DFT results

r²SCAN gives trigonal Ca$_{9}$Sn$_{3}$O$_{2}$ (P-3m1) a number of electrons outside the atoms per formula unit of 0.98.
r²SCAN predicts that orthorhombic VAl (Pmma) has a Re(ε) at 633 nm of 1.6 and an imaginary part of the dielectric function at 633 nm of 21.
r²SCAN gives tetragonal Hf$_{2}$NiCu$_{3}$ (P4mm) (remark: metallic, and in good metals electrons carry most of the heat) a Pugh's ratio B/G of 2.57, a longitudinal sound velocity of 4.54 km/s, a transverse speed of sound of 2.30 km/s, an average acoustic velocity of 2.58 km/s, a Debye temperature T$_{D}$ of 314 K and a κ$_{L}$,min of 0.85 W/(m K).
r2SCAN+rVV10 predicts that monoclinic Cs$_{2}$NaAsS$_{4}$ (C2/m) has an energy separation between the two highest valence bands of 0.05 eV.
r²SCAN predicts that cubic Mn$_{2}$RhZn (F-43m) has a Re(ε) at 633 nm of 3.3 and an imaginary part of the dielectric function at 633 nm of 22.
r2SCAN + spin-orbit coupling predicts that Rb2CeCl6 (P-3m1) has a SOC-induced valence-band spin splitting of 0.00 meV, a spin-splitting coefficient α$_{VB}$ of 0.00 eV Å, a spin-orbit-induced spin splitting in the conduction band of 0.00 meV and a conduction-band spin-splitting coefficient α of 0.00 eV Å.
r²SCAN gives tetragonal La$_{2}$Cu$_{3}$AgGa$_{4}$ (P-4m2) a density of states at the Fermi energy of 0.60 per eV per atom.
r2SCAN+rVV10 predicts that Ca8As5Cl (I-4) has an energy separation between the two highest valence bands of 0.00 eV.
r²SCAN predicts that orthorhombic HfCr$_{6}$Ga$_{6}$ (Imm2) has a per-atom electron population of the occupied Ga(4p) states of 2.3 and a normalized first moment of the occupied Ga 4p projected density of states about E$_{F}$ of -3.16 eV.
r²SCAN gives rhombohedral LaRh$_{4}$Se$_{8}$ (R-3m) a density of states at the Fermi energy of 0.67 per eV per atom.
r²SCAN predicts that cubic TaMnRhGa (F-43m) has a bulk modulus K of 238 GPa.
r²SCAN gives monoclinic La$_{3}$Co$_{4}$Sn$_{4}$ (C2/m) a density of states at the Fermi energy of 0.51 per eV per atom.
r²SCAN predicts that rhombohedral Ca$_{2}$Mg$_{2}$Al$_{15}$ (R-3m) has an Al–Al nearest-neighbor distance of 2.72 Å, a shortest Mg–Al bond length of 2.87 Å and a shortest Ca–Al bond length of 3.28 Å.
r²SCAN predicts that hexagonal EuCuAs (P6$_{3}$/mmc) has a partial DOS of Eu 5d states at E$_{F}$ per eV and Eu atom of 0.24, a partial DOS of Eu 4f states at E$_{F}$ per eV and Eu atom of 0.56, a partial DOS of Cu 3d states at E$_{F}$ per eV and Cu atom of 0.030, a partial DOS of As 4s states at E$_{F}$ per eV and As atom of 0.003 and a partial DOS of As 4p states at E$_{F}$ per eV and As atom of 0.078.
r2SCAN+rVV10 gives orthorhombic K$_{2}$NaTlP$_{2}$ (Ibam) an average Bader volume of K of 23.8 Å3, an average Bader volume of Na of 9.8 Å3, an average Bader volume of Tl of 24.9 Å3 and an average Bader volume of P of 41.5 Å3.
HSE06 predicts that monoclinic Li$_{5}$AgCl$_{6}$ (C2/m) has a calculated minimum direct energy gap of 5.50 eV and a calculated band gap with SOC of 5.22 eV.
r²SCAN gives monoclinic TlRhF$_{4}$ (C2/c) an elastic constant C$_{11}$ of 78.3 GPa, an elastic constant C$_{12}$ of 29.3 GPa, an elastic constant C$_{13}$ of 38.3 GPa, an elastic constant C$_{22}$ of 71.1 GPa, an elastic constant C$_{23}$ of 47.5 GPa and an elastic constant C$_{33}$ of 58.4 GPa.
r2SCAN+rVV10 shifted to the HSE06 gap gives triclinic C$_{36}$H$_{34}$N$_{2}$NiO$_{6}$ (P-1) an optical absorption edge at 1 μm⁻¹ (direct transitions only) of 2.95 eV, a calculated onset energy in excess of the band gap E$_{g}$ of 0.29 eV, an optical absorption edge at 10 μm⁻¹ (direct transitions only) of 3.00 eV, a direct absorption coefficient at 589 nm of 0.00 per μm and a η$_{max}$ of an ideal 0.5 μm thick solar cell (direct transitions only) of 4.1 %.
r²SCAN gives trigonal BaMgAu$_{2}$Al$_{2}$ (P-3m1) an average Bader volume of Ba of 29.3 Å3, an average Bader volume of Mg of 6.0 Å3, an average Bader volume of Au of 37.8 Å3 and an average Bader volume of Al of 14.1 Å3.
r²SCAN gives rhombohedral Ba$_{2}$NiZn$_{2}$ (R-3m) an average Bader volume of Ba of 41.8 Å3, an average Bader volume of Ni of 20.7 Å3 and an average Bader volume of Zn of 19.2 Å3.
r²SCAN gives tetragonal Nb$_{5}$Ni$_{4}$As$_{4}$ (I4/m) a Ni-site V$_{zz}$ of -2.44 ×10²¹ V/m², an asymmetry parameter η of the Ni EFG tensor of 0.56, a magnitude of C$_{Q}$(Ni) of 9.54 MHz, a frequency of the uppermost Ni NQR line of 5.02 MHz, an As-site V$_{zz}$ of 2.65 ×10²¹ V/m² and an asymmetry parameter η of the As EFG tensor of 0.80.
r²SCAN gives the Mössbauer signal from 121Sb nuclei in orthorhombic SmIrSb (Pnma) a δ$_{IS}$ (Sb, rel. to InSb) of 2.23 mm/s, a quadrupolar coupling constant at the Sb nucleus of -2.61 mm/s, a Sb-site V$_{zz}$ of 5.94 ×10²¹ V/m² and an asymmetry parameter η of the Sb EFG tensor of 0.20.
r2SCAN+U predicts that orthorhombic NiCr$_{2}$O$_{4}$ (Ima2) has a spacing between the uppermost valence band and the next one of like spin of 0.00 eV.
r²SCAN predicts that monoclinic AgC$_{2}$N$_{5}$ (P2$_{1}$/c) has an energy above the hull (EAH) of 481 meV/atom, a cohesive energy of 4.78 eV per atom and a mass density of 3.25 g/cm^3.